First-principles data

## Fe3CoNi6 (space group P21/m)
PBEsol results
longitudinal sound velocity vl (polycrystalline): 6.283 km s⁻¹
shear sound speed (polycrystalline): 3.362 km s⁻¹
Debye temperature derived from elastic moduli: 508.7 K

## GdTi2Ir2 (space group Fmmm)
PBEsol results
longitudinal sound velocity vl (polycrystalline): 4.245 km s⁻¹
shear sound speed (polycrystalline): 1.779 km s⁻¹
Debye temperature derived from elastic moduli: 225.0 K